Simulation summary

| Formula | Case | Theory | Remark | Result |
|---|---|---|---|---|
| reaction Sc(Me-amd)Cp2* → Sc(cyclo[CCHCHCHCH])(Me-amd)(Cp)* + H* on Al/Sc-terminated Al3Sc(111) | Me-amd: N,N'-dimethylacetamidinate | rev-vdW-DF2 | this method missed its lab check; a lower path, on which other bonds change too, may exist | E_a from the adsorbed reactant 1.08 eV; E_a,app (from the gas-phase reactant) -0.18 eV |
| decomposition of surface-bound SiH3Br to surface-bound SiH2Br and hydrogen adatom on W(110) | - | rev-vdW-DF2 | this method missed its lab check; it probably has a faster way to split | E_a from the adsorbed reactant 0.01 eV; E_a,app (from the gas-phase reactant) -2.76 eV |
| the reaction CH2CHC(O)CHCCC* → CH2CC(O)CHCCC* + H* on Ir(211) | - | RPBE//rev-vdW-DF2 | the barrier may be far too high, as the path may not begin at the reactant's lowest pose | E_a from the adsorbed reactant 0.58 eV |
| the reaction AlH3(N(CH3)3)* → AlH2(N(CH3)3)* + H* on Al/Ni-terminated NiAl(110) precovered with 3.2 CH2CHCH2 per nm² | 0.94 nm² cell | rev-vdW-DF2 | this method missed its lab check on clean surfaces' barriers | E_a from the adsorbed reactant 0.14 eV; E_a,app (from the gas-phase reactant) -1.36 eV; ΔΔE_TS (covered − clean, each vs. gas phase) 0.48 eV |
| the reaction CCHCCHCH(C)O* → CCHCCCH(C)O* + H* on Ru(10-15) | - | rev-vdW-DF2 | this method missed its lab check | E_a from the adsorbed reactant 0.85 eV |
| SiH3SiHSiH3* → SiH3SiH* + SiH3* on Si-terminated NbSi2(10-12) | - | r2SCAN+rVV10//rev-vdW-DF2 | the same calculation in rev-vdW-DF2 missed its lab check | E_a from the adsorbed reactant 0.27 eV |
| reaction CH2CHCHNC* → CH2CHCH* + CN* on Ni-terminated δ-Ni2Si(100) (axes b < a < c) | - | optB88-vdW//rev-vdW-DF2 | the same calculation in rev-vdW-DF2 missed its lab check | E_a from the adsorbed reactant 1.12 eV |
| decomposition of surface-bound SiH3CH3 to surface-bound SiH2CH3 and hydrogen adatom on Cu(111) | - | optB88-vdW//rev-vdW-DF2 | the same calculation in rev-vdW-DF2 missed its lab check | E_a from the adsorbed reactant 0.09 eV; E_a,app (from the gas-phase reactant) -0.21 eV |
| Ta(CH3OH)(NH)* → Ta(NH)* + CH3OH* on the N-terminated ε-TaN(10-11) surface | - | RPBE//rev-vdW-DF2 | - | E_a from the adsorbed reactant 0.90 eV |
| the reaction CH3N* → CH2N* + H* on Si/Ti-terminated C54-TiSi2(131) (axes a < b < c) | - | r2SCAN+rVV10//rev-vdW-DF2 | the same calculation in rev-vdW-DF2 missed its lab check | E_a from the adsorbed reactant 0.85 eV |
| the reaction Ta(N(CH3)2)2* → Ta(N(CH3)2)* + N(CH3)2* on Si-terminated TaSi2(10-12) | - | r2SCAN+rVV10//rev-vdW-DF2 | the same calculation in rev-vdW-DF2 missed its lab check | E_a from the adsorbed reactant 0.66 eV |
| reaction RhCp(CO)2* → Rh(cyclo[CCHCHCHCH])(CO)2* + H* on Rh(111) | - | r2SCAN+rVV10//rev-vdW-DF2 | the same calculation in rev-vdW-DF2 missed its lab check; it probably has a faster way to split; the slab's lower magnetic state isn't used | E_a from the adsorbed reactant 0.44 eV; E_a,app (from the gas-phase reactant) -3.20 eV |
| the reaction CH3N(CH2)CH3* → CH3N(CH2)CH2* + H* on Pt(111) | - | r2SCAN+rVV10//rev-vdW-DF2 | the same calculation in rev-vdW-DF2 missed its lab check | E_a from the adsorbed reactant 0.77 eV |
| surface reaction Ti(NH3)Cl2_ads → Ti(NH2)Cl2_ads + H_ads on TiN(100), N/Ti termination | - | optB88-vdW//rev-vdW-DF2 | the same calculation in rev-vdW-DF2 missed its lab check | E_a from the adsorbed reactant 0.74 eV |
| decomposition of surface-bound CH3NHCH2CH2 to surface-bound CH3NHCH2CH and hydrogen adatom on Ni(111) | - | RPBE//rev-vdW-DF2 | - | E_a from the adsorbed reactant 0.66 eV |
| reaction MoCp(CO)2(NO)* → Mo(cyclo[CCHCHCHCH])(CO)2(NO)* + H* on Mo(110) precovered with 4.6 H per nm² | A = 1.75 nm² | optB88-vdW//rev-vdW-DF2 | the same calculation in rev-vdW-DF2 missed its lab check on clean surfaces' barriers; the barrier may be too high, as the path starts above the reactants' lowest state | E_a from the adsorbed reactant 1.53 eV; E_a,app (from the gas-phase reactant) -4.36 eV; ΔΔE_TS (covered − clean, each vs. gas phase) -0.44 eV |
| ligand dissociation (Al(N(CH3)2)3Cl* → Al(N(CH3)2)2Cl* + N(CH3)2*) on the Al termination of Al3Ta(110) | - | rev-vdW-DF2 | this method missed its lab check; the barrier may be too low, as DFT didn't follow the whole path | E_a from the adsorbed reactant 0.30 eV |
| transfer of one hydrogen atom from adsorbed C2H4 to the Mo/N-terminated β-Mo2N(001) surface to leave adsorbed CH2CH | - | r2SCAN+rVV10//rev-vdW-DF2 | the same calculation in rev-vdW-DF2 missed its lab check | E_a from the adsorbed reactant 0.61 eV; E_a,app (from the gas-phase reactant) -1.08 eV |
| the reaction Mo(PF3)5* → Mo(PF3)4* + PF3* on Si-terminated Mo3Si(110) | - | RPBE//rev-vdW-DF2 | a ligand is bound by another atom than usual; the top lies below the separated reactants or products | E_a from the adsorbed reactant -0.01 eV |
| surface reaction SiH2CH3_ads → SiHCH3_ads + H_ads on CoSi2(110), Co/Si termination | - | optB88-vdW//rev-vdW-DF2 | the same calculation in rev-vdW-DF2 missed its lab check | E_a from the adsorbed reactant 0.18 eV |
| surface decomposition of SiClI3* to SiI3* + Cl* on the Si termination of tetragonal-phase MoSi2(112) | - | RPBE//rev-vdW-DF2 | an adsorbate has partly split; the barrier may be far too high, as the path may not begin at the reactant's lowest pose; DFT didn't follow the whole path; an earlier saddle may be higher | E_a from the adsorbed reactant 0.76 eV |
| SiCl2I* → SiCl2* + I* on Ru/Si-terminated RuSi(110) with the CsCl structure | - | r2SCAN+rVV10//rev-vdW-DF2 | the same calculation in rev-vdW-DF2 missed its lab check; the saddle has no imaginary mode on a rigid slab | E_a from the adsorbed reactant 0.22 eV |
| the reaction Cu(acac)2* → Cu(CH3C(O)CHC(CH2)O)(acac)* + H* on Al-terminated θ-CuAl2(001) precovered with 2.7 CH3CH(CH2)CH3 per nm² | 1.83 nm² cell, acac: acetylacetonate | r2SCAN+rVV10//rev-vdW-DF2 | the same calculation in rev-vdW-DF2 missed its lab check on clean surfaces' barriers; the surface itself rearranges; it may split as it lands; the search may have missed a lower arrangement of the layer | E_a from the adsorbed reactant 0.98 eV |
| splitting of surface-bound CCCC into 2 surface-bound C2 fragments on silicon-terminated NiSi2(111) | - | optB88-vdW//rev-vdW-DF2 | the same calculation in rev-vdW-DF2 missed its lab check; the surface itself rearranges | E_a from the adsorbed reactant 0.73 eV |